We ran r²SCAN+rVV10 on PbBi$_2$Se$_4$ [R$\bar{3}$m] and found that its negative of the reaction energy for O$_2$ uptake is 3.39 eV per molecule and its first-step O$_2$ uptake by mass is 3.4 %.